DFT results

PBE predicts that cubic Al2Sn in Fm-3m has a formation energy per atom of 0.31 eV atom⁻¹. LDA gives Mg4TeSe3 in Cm a formation energy per atom of -1.12 eV atom⁻¹. Measurements on BP (cubic, F-43m) find a formation enthalpy of -29 kcal/mol (295 K, from violet phosphorus). PBE+D3 predicts that rock salt boron monophosphide has a formation energy per atom of 0.56 eV atom⁻¹. BLYP predicts that CuAg3Br4 in Pm-3m (remark: doubtful: it includes the strain energy of another functional's geometry) has a formation energy per atom of -0.30 eV atom⁻¹. Measurements on BaTe (Fm-3m) find a formation enthalpy of -269.6 kJ/mol. PBEsol predicts that NaCl-type barium monotelluride has a formation energy per atom of -1.79 eV atom⁻¹. r2SCAN+SOC predicts that tetragonal Ti2TaWN2 in P4mm has a formation energy per atom of -0.60 eV atom⁻¹. PET-OMat-S (machine-learned potential) gives HfNb2C in P63/mmc a formation energy per atom of -0.31 eV atom⁻¹. PBEsol gives hexagonal WAl5 in P6322 a formation energy per atom of -0.16 eV atom⁻¹. BLYP predicts that hexagonal IrPt in P-6m2 (remark: doubtful: it includes the strain energy of another functional's geometry) has a formation energy per atom of 0.29 eV atom⁻¹. PET-MAD-S 1.6 (machine-learned potential) predicts that cubic AuAgIn in F-43m has a formation energy per atom of -0.08 eV atom⁻¹. LDA gives hexagonal ordered Ta0.5Nb0.5N in P-6m2 (1/1 superlattice) (remark: doubtful: it includes the strain energy of another functional's geometry) a formation energy per atom of -1.60 eV atom⁻¹. r2SCAN gives tetragonal WSiC2 in P-4m2 (remark: doubtful: it includes the strain energy of another functional's geometry) a formation energy per atom of 0.24 eV atom⁻¹. PBEsol gives trigonal InAl2N3 in P3m1 a formation energy per atom of -0.91 eV atom⁻¹. PBEsol predicts that cubic VCoSi in F-43m has a formation energy per atom of -0.61 eV atom⁻¹. PBE predicts that WIrGe2 in Fm-3m has a formation energy per atom of 0.25 eV atom⁻¹. SevenNet-0 (machine-learned potential) gives Ta2WCN2 in P3m1 a formation energy per atom of -0.48 eV atom⁻¹. r2SCAN predicts that tetragonal Ta2AgAl5 in P4/mmm has a formation energy per atom of -0.11 eV atom⁻¹. LDA predicts that cubic Hf4C3N in Pm-3m (remark: doubtful: it includes the strain energy of another functional's geometry) has a formation energy per atom of -1.47 eV atom⁻¹. PBE gives cubic ordered CaTe0.25S0.75 in Pm-3m a formation energy per atom of -1.95 eV atom⁻¹. SevenNet-0 (machine-learned potential) gives trigonal NbTi2C3 in P-3m1 a formation energy per atom of -0.81 eV atom⁻¹. r2SCAN predicts that CoAgAl3 in P3m1 has a formation energy per atom of -0.24 eV atom⁻¹. rSCAN gives HfSiC2 in R3m (remark: doubtful: it includes the strain energy of another functional's geometry) a formation energy per atom of -0.13 eV atom⁻¹. PBEsol predicts that hexagonal Mo2CSi in P-6m2 has a formation energy per atom of -0.17 eV atom⁻¹. PET-OMat-S (machine-learned potential) predicts that hexagonal ScAuGe in P63mc has a formation energy per atom of -0.73 eV atom⁻¹.